Simulation summary

the gas-phase reaction SiMe(OMe)3 + HF → SiMeF(OMe)2 + MeOH by ωB97M(2)//PBE0-D3(BJ) (remark: not checked against measurements; the barrier from the reactants' complex may be much higher) -> activation enthalpy at 298 K (one step, from separated reactants) 53.5 kJ/mol
thermal Rh ALD on Rh(111) with [Rh(hfac)(CO)₂] as precursor and H₂O as co-reactant, doses: 10 Pa for 2 s then 100 Pa for 10 s, with 5 s purges, hfac: hexafluoroacetylacetonate by a mean-field microkinetic model on r²SCAN+rVV10//rev-vdW-DF2 (worse than guessing on published processes) (remark: this model missed its lab check; the model has no sink for the precursor's carbon, so any that stays limits growth; the slab's lower magnetic state isn't used; self-limited growth, with solid C favoured) -> net Rh growth per cycle (300 °C) 2.6 atoms/nm²
[RuCl₂(CO)₃]2 + SiH₄ thermal ALD of Ru on an Ru(0001) substrate, doses: 10 Pa for 2 s then 100 Pa for 10 s, with 5 s purges by a mean-field microkinetic model on optB88-vdW//rev-vdW-DF2 (worse than guessing on published processes) (remark: this model missed its lab check; the model has no sink for the precursor's carbon, so any that stays limits growth; some by-products' volatility is assumed; self-limited growth, with solid SiO2 favoured) -> net Ru growth per cycle (100 °C) 11 atoms/nm²
SiO₂(101) (α-cristobalite, single SiOH: 4.9 nm⁻²), Hf atom (in C12H30HfN3; bonded to 3 N, and to 2 O of the surface) of the adsorbed product of the step O-H* + Hf(NEt2)4 → O-Hf(NEt2)3* + HNEt2, coverage = 0.61/nm2 by HSE06 ΔSCF on r²SCAN+rVV10 geometries (remark: not checked against measurements; the product may have lower forms; less sure for a transition metal in a compound) -> core-level Hf 4f7/2 binding-energy shift (relative to Hf bonded to 4 N in gaseous Hf(NEt2)4) 0.83 eV
bare Ir(111) surface, N atom (in C2H6N; bonded to 2 C, and to Ir of the surface) of reacted Sn(NMe2)4 (split into C6H18N3Sn (on Ir) and C2H6N (on Ir)), coverage = 0.98/nm2 by PBEsol ΔSCF on r²SCAN+rVV10 geometries (remark: not checked against measurements; other products may be lower) -> core-level N 1s binding-energy shift (relative to N bonded to 2 C and Sn in gaseous Sn(NMe2)4, after adding the adsorbate-free surface's work function) -0.19 eV
NiAl (space group Pm-3m), Na on Al's site by r2SCAN meta-GGA -> Bader charge of Na 0.73 e, magnetic moment of Na 0.0 μB, relaxation volume 5.2 Å³, shortest Na-Ni distance 2.59 Å, shortest Na-Al distance 2.86 Å
an extra Zn atom in hydrogenated amorphous silicon carbide (SiC:H) with 42% H, charge 0, mean over cells by r2SCAN meta-GGA (remark: the glass is a bond-switching model) -> net spin moment (at the start of migration) 0 μB, distance from Zn to its nearest atom (at the start of migration) 1.65 Å, strain energy of the glass (at the start of migration) 3.81 eV
ZnEt2 adsorbed on hydroxylated α-Al2O3(0001), with 15.3 bridging OH per nm², intact molecule, surface coverage 0.73 nm^-2 by RPA@PBEsol//r²SCAN+rVV10 (remark: not checked against measurements) -> adsorption energy (negative if bound) -0.56 eV
dissociative electron attachment to gas-phase Te(SiH₃)₂ producing Te(SiH₃)⁻ and SiH₃ by ωB97M-V//ωB97X-D3(BJ) (remark: not checked against measurements) -> thermochemical threshold energy at 0 K 0.35 eV
bare Co(0001), C atom (in CH3; bonded to 3 H, and to 3 Co of the surface; one of 2 alike) of reacted AlMe3 (split into CH3Al (on Co) and 2 × CH3 (on Co)), coverage 1.19 per nm² by PBEsol ΔSCF on r²SCAN+rVV10 geometries (remark: not checked against measurements; other products may be lower) -> core-level C 1s binding-energy shift (relative to C bonded to 3 H and Al in gaseous AlMe3, after adding the adsorbate-free surface's work function) -0.43 eV
monoclinic HfO₂(1̄11) ALD starting surface with 2.3 terminal hydroxyls and 2.3 bridging hydroxyls (OH) per nm², reaction O-H* + Hf(MeCp)2Me(OMe) → O-Hf(MeCp)2Me* + MeOH (first ligand exchange), 1.31 nm² surface cell by RPBE//r²SCAN+rVV10 (remark: not checked against measurements) -> adsorption energy before reaction (negative if bound) 1.46 eV, reaction energy (from the separated reactants to the separated products) 0.90 eV, reaction energy (from the separated reactants to the adsorbed products, before desorption) 1.38 eV, desorption energy of the gaseous product -0.48 eV
the reaction CO2* → CO* + O* on Mo(110) precovered with 7.1 CO per nm², 1.12 nm² cell by optB88-vdW//rev-vdW-DF2 (remark: the same calculation in rev-vdW-DF2 missed its lab check on clean surfaces' barriers; any barrier to entering the layer is left out; no saddle, as the path falls straight to the products) -> energy of the proposed path's top relative to the gas-phase reactant -1.00 eV
gas-phase reaction Hf(CH3)2Cp2 + C6H5OH → Hf(OC6H5)(CH3)2Cp + CpH, second reactant: a molecular model of a phenolic hydroxyl; surface modeled: an oxidised carbon mask, or a resist by PBE0-D3(BJ)//ωB97X-D3(BJ) (remark: not checked against measurements; part of the path wasn't followed, so the barrier may be higher) -> activation enthalpy at 298 K (from separated reactants, singlet path) 65.8 kJ/mol
initially clean amorphous InGaZnO₄ after adsorption of 7.7 HBr/nm², 1.16 nm² surface cell by r²SCAN+rVV10 (remark: a rebuilt layer, which a real surface needn't reach; from a provisional projection; one patch of a glass that a learned potential made) -> mean ICOHP of the intact back bonds to O before the modification (lifted surface Zn bonded to 3 Br of the added atoms) -2.58 eV, mean ICOHP of the intact back bonds to O after the modification (lifted surface Zn bonded to 3 Br of the added atoms) -1.85 eV
monolayer MoS2, with one top S in 16 missing, etch step NF3(g) → F (on 2 Mo) + NF2 (near the surface, with no covalent bond to it) (NF3 breaking its N-F bond), 1.40 nm² cell by r²SCAN+rVV10 (remark: charges from the smooth valence density) -> total Bader charge of the atoms that came from the gas (at the transition state) -0.24 e
clean Si(001)-2×1, strained by −3.0% in its plane, reaction SiH3CH3(g) → SiH2CH3* + H* (dissociative adsorption) at the two atoms of one dimer (bare Si and bare Si), 2.22 nm² cell by r²SCAN+rVV10 -> zero-point correction to the activation barrier (from the adsorbed state) -0.02 eV, zero-point correction to the transition-state energy (relative to the separated reactants) 0.01 eV, zero-point correction to the adsorption energy before reaction 0.03 eV, zero-point correction to the reaction energy (from the separated reactants to the product) 0.04 eV
Σ35 (513)[11-2] symmetric tilt grain boundary in fcc Au by r2SCAN meta-GGA -> radius of the largest interstitial hole, to the nearest nucleus 2.27 Å
vapor-phase conversion of IrH(CO)₄ and CH₃ into Ir(CO)₄ and CH₄ by an abstraction mechanism by transition-state theory with Eckart tunneling on r²SCAN-D4//ωB97X-D3(BJ) (remark: not checked against measurements; strong spin-orbit coupling is left out) -> log10 of the rate constant in cm³ molecule⁻¹ s⁻¹ (100 °C, high-pressure limit) -12.3, log10 of the rate constant in cm³ molecule⁻¹ s⁻¹ (200 °C, high-pressure limit) -12.3, log10 of the rate constant in cm³ molecule⁻¹ s⁻¹ (300 °C, high-pressure limit) -12.4, log10 of the rate constant in cm³ molecule⁻¹ s⁻¹ (400 °C, high-pressure limit) -12.4
the reaction Al(CH3O)Cl* → AlCl* + CH3O* on Al-terminated Al3Ta(110) by rev-vdW-DF2 (remark: the saddle has no imaginary mode on a rigid slab) -> Al-O distance in the transition state (breaking bond) 3.26 Å, net Bader charge on the adsorbate in the transition state -1.38 e, zero-point correction to the forward barrier -0.03 eV
wurtzite ZnO with 2.08% uncompensated vacancies on the oxygen sublattice, variable-cell relaxation to zero stress, Zn₄₈O₄₇ supercell, single-domain state by HSE06 hybrid DFT (remark: not checked against measurements) -> elastic constant C11 204 GPa, elastic constant C12 113 GPa, elastic constant C13 97 GPa, elastic constant C33 211 GPa, elastic constant C44 43 GPa
monoclinic (P21/c) ZrO2 with La on 6.25% of the cation sites and compensating vacancies on 1.56% of the O sites, clamped to the polar phase's (001) plane at +2% biaxial strain, in its own lowest orientation, one quasi-random Zr30La2O63 cell by r2SCAN meta-GGA (remark: not checked against measurements) -> computed band gap (counting any defect levels) 3.99 eV
one W atom filling a single Co vacancy 3.0 Å beneath the Co/Si-terminated (100) facet of CoSi by r²SCAN+rVV10 on rescaled rev-vdW-DF2 geometries (remark: the same calculation in rev-vdW-DF2 missed its lab check on pure metals; the slab may have a lower magnetic state) -> segregation energy (from the like site 4.3 Å deep, negative if this site is favored) -0.27 eV
the gas-phase reaction Ge(hmds)2 + HF → GeF(hmds) + SiMe3(NHSiMe3), hmds: bis(trimethylsilyl)amido by PBE0-D3(BJ) (remark: not checked against measurements) -> reaction enthalpy at 298 K -77.9 kJ/mol, reaction entropy at 298 K and 1 bar 88 J/(mol K)
O-site Cl dopant in amorphous InGaZnO (In/Ga/Zn = 5/1/6), in place of an O atom that had three In nearest neighbors at 2.14, 2.20 and 2.21 Å by DD-PBE0 (remark: a learned potential made the glass; not checked against measurements; one site in one model) -> reaction energy of filling the O vacancy (negative if favourable) (from ½Cl2, charge 0 when empty and +1 when filled, Fermi level at the conduction band minimum) -1.41 eV, reaction energy of filling the O vacancy (negative if favourable) (from ½Cl2, charge +2 when empty and +1 when filled, Fermi level at the conduction band minimum) -1.70 eV